First-principles data

Task: estimate the ωB97X-D3(BJ) result for gaseous pyrazine⁻ (doublet, anion of: pyrazine) (remark: more diffuse functions might bind the anion more; the ion is at best metastable).
Answer: Hirshfeld charge on each CH group -0.08 e, Hirshfeld net atomic charge on each nitrogen -0.34 e, Hirshfeld spin population per CH group 0.09 and Hirshfeld spin population ρ_spin of each N 0.32